Calculated properties

SiO$_2$ (silicon(IV) oxide) (P4$_1$2$_1$2, #92) (α-cristobalite structure, in shear on (010) along [100], other stresses relaxed) was studied in DFT-r2SCAN (remark: this method missed its lab check; in r2SCAN an instability sets in before the peak; the crystal gives way abruptly), where its ideal shear strength (first peak of the true stress) equals 17.0 GPa.

A C atom (in C12H30N3Ti; bonded to 3 H and C; one of 6 alike) of the adsorbed product of the step O-H* + Ti(NEt2)4 → O-Ti(NEt2)3* + HNEt2 on hydroxylated anatase TiO2(001), with 4.7 terminal OH per nm² (coverage 0.78 per nm²) was studied in r²SCAN on r²SCAN+rVV10 geometries (remark: the real surface's full reconstruction is left out; the product may have lower forms), where its Bader charge of C (ground state) equals 0.03 e, its Bader charge of C (with the core hole, counting its charge) equals -1.09 e, its adsorbate's gain of Bader electrons with the core hole (which overstates the charge transfer) equals 0.08 and its range of the initial-state C 1s shifts over the like atoms (highest less lowest) equals 0.20 eV.

Within DFT-PBEsol, Rh$_2$Si (Pnma, #62) (Co2Si-type structure, axes b < a < c, in shear on (010) along [001], other stresses relaxed) is found to have a true shear stress (at 15.3% shear strain) of 11.0 GPa and a true shear stress (at 17.5% shear strain) of 10.6 GPa.

O$_{i}$-Ga$_{In}$ in bixbyite diindium trioxide (charge +1, spin 1/2, on the In site with 6 O at a mean 2.19 Å, about C1 symmetry) was studied in r²SCAN on HSE06 geometries, where its net spin on all the Ga atoms equals -0.01 electrons, its net spin on all the In atoms equals 0.00 electrons and its net spin on all the O atoms equals 1.01 electrons.

The reaction C2H2(g) → C2H2* (addition to dangling bonds; one C atom bonds to each site) at the two atoms of one dimer (bare Si and bare Si) on otherwise passivated Si(001)-(2×1):Cl surface (2.36 nm² cell) was studied in rev-vdW-DF2//r²SCAN+rVV10 (remark: r2SCAN+rVV10 missed its lab check on barriers), where its activation barrier (from the adsorbed state) equals 0.03 eV, its transition-state energy (relative to the separated reactants) equals -0.76 eV and its reverse barrier equals 2.29 eV.

gaseous InMe(OSiH3) (name: methyl(siloxo)indium) was studied in G0W0@ωB97X-D3(BJ)//ωB97X-D3(BJ) (remark: not checked against measurements), where its binding energy of occupied level 1 (counted from the highest, with levels of like energy grouped) equals 8.0 eV, its binding energy of occupied level 2 (counted from the highest, with levels of like energy grouped) equals 10.4 eV, its binding energy of occupied level 3 (counted from the highest, with levels of like energy grouped) equals 10.6 eV, its binding energy of occupied level 4 (counted from the highest, with levels of like energy grouped) equals 10.8 eV, its binding energy of occupied level 5 (counted from the highest, with levels of like energy grouped) equals 11.0 eV and its binding energy of occupied level 6 (counted from the highest, with levels of like energy grouped) equals 11.6 eV.

Within transition-state theory on RPBE with PBEsol's prefactor, a single Co adatom on two layers of pseudomorphic Co on Rh(111) (remark: not checked against measurements; it's partly embedded in the top layer; the added element's arrangement is assumed; the prefactor is assumed, and may be tenfold off) is found to have a rate per path of exchange with a surface atom (25 °C) of 46000 s⁻¹, a rate per path of exchange with a surface atom (100 °C) of 2e+06 s⁻¹, a rate per path of exchange with a surface atom (250 °C) of 1.5e+08 s⁻¹ and a rate per path of exchange with a surface atom (400 °C) of 1.6e+09 s⁻¹.

Within rev-vdW-DF2, the reaction Al(iPr-amd)I2* → AlI2* + iPr-amd* on Al/Cu-terminated η2-CuAl(001) (axes b < c < a) (iPr-amd: N,N'-diisopropylacetamidinate) (remark: this method missed its lab check) is found to have an activation barrier from the adsorbed reactant of 0.42 eV and an energy of the transition state relative to the gas-phase reactant of -1.57 eV.

gaseous InH(OH)2 (name: hydridodihydroxoindium) was studied in G0W0@ωB97X-D3(BJ)//ωB97X-D3(BJ) (remark: not checked against measurements), where its binding energy of occupied level 2 (counted from the highest, with levels of like energy grouped) equals 11.4 eV, its binding energy of occupied level 3 (counted from the highest, with levels of like energy grouped) equals 11.6 eV, its binding energy of occupied level 4 (counted from the highest, with levels of like energy grouped) equals 13.6 eV, its binding energy of occupied level 5 (counted from the highest, with levels of like energy grouped) equals 15.5 eV, its binding energy of occupied level 6 (counted from the highest, with levels of like energy grouped) equals 16.4 eV and its binding energy of occupied level 7 (counted from the highest, with levels of like energy grouped) equals 24.9 eV.

Ge-Si bond oxidation by H$_2$O$_2$ + HCl in water (SiGe, cluster model Ge(SiH$_3$)$_3$-SiH$_3$) (3 further explicit waters, etchant at 1 mol/L, its parts already together, one-step oxidation) was studied in LC-ωPBE-D3(BJ)/SMD//B3LYP-D4 (remark: this method missed its lab check; the change with temperature is unreliable; ωB97M-V's barriers for Ge and SiGe are far above those from measured etch rates), where its log10 of the Eyring rate per bond in s⁻¹ (80 °C, 1 mol/L of preassociated etchant) equals -12.3.

A K$_{i}$ center in cubic boron monoarsenide (F$\bar{4}$3m, #216) (with the pure elements as reservoirs) was studied in r²SCAN with HSE06 band edges (remark: a lower state may be missing; not checked against measurements), where its formation energy with Fermi level in mid gap equals 9.29 eV and its most stable charge with Fermi level in mid gap equals 1 e.

Within optB88-vdW//rev-vdW-DF2, the reaction Ir(EtCp)(cod)* → Ir(cyclo[C(CHCH3)CHCHCHCH])(cod)* + H* on Ir(211) precovered with 7.7 CO per nm² (1.82 nm² cell, cod: 1,5-cyclooctadiene) (remark: the same calculation in rev-vdW-DF2 missed its lab check on clean surfaces' barriers; any barrier to entering the layer is left out) is found to have an energy of the transition state relative to the gas-phase reactant of -1.40 eV.

Within HSE06 ΔSCF on r²SCAN geometries, Sr$_{Hf}$-Si$_{Hf}$ in monoclinic hafnium(IV) oxide (charge -2, atom: Sr with 8 O at 2.27 to 3.13 Å, part of the defect) (remark: such values missed their lab check, which had only other elements) is found to have a core-level Sr 3d binding-energy shift (relative to Sr on Hf's site at charge -2) of 0.63 eV.

Within PBEsol on r²SCAN geometries, Sc diffusing by the vacancy mechanism in WSi$_2$ (tungsten silicide) (I4/mmm, #139) (on W's site, paired with a vacancy of W) (remark: not checked against measurements; may not be converged with the cell's size) is found to have a solute-vacancy binding energy (positive if they attract) of 0.12 eV.

gaseous RuF(CO)2 (name: dicarbonylfluororuthenium) was studied in G0W0@ωB97X-D3(BJ)//ωB97X-D3(BJ) (remark: not checked against measurements), where its binding energy of occupied level 7 (counted from the highest, with levels of like energy grouped) equals 14.0 eV, its binding energy of occupied level 8 (counted from the highest, with levels of like energy grouped) equals 16.0 eV, its binding energy of occupied level 9 (counted from the highest, with levels of like energy grouped) equals 16.4 eV, its binding energy of occupied level 10 (counted from the highest, with levels of like energy grouped) equals 16.7 eV, its binding energy of occupied level 11 (counted from the highest, with levels of like energy grouped) equals 17.1 eV and its binding energy of occupied level 12 (counted from the highest, with levels of like energy grouped) equals 19.6 eV.

Within DFT-HSE06, F on O's site next to Ti on Mg's site in MgO (Fm-3m) (charge 0, spin 3/2, about Cs symmetry, nucleus: O with 6 Mg at 2.09 to 2.11 Å, 3.58 Å from the atom with the most spin) is found to have an isotropic ¹⁷O hyperfine coupling a of -17.1 MHz, an axial ¹⁷O hyperfine coupling b (A∥ = a + 2b) of -1.23 MHz, a quadrupole coupling eQVzz/h of ¹⁷O of 0.27 MHz, a field-gradient asymmetry η of 0.31, a net spin on the atom (in its Voronoi cell) of 0.033 electrons and a net s spin on the atom (in its PAW sphere) of 0.005 electrons.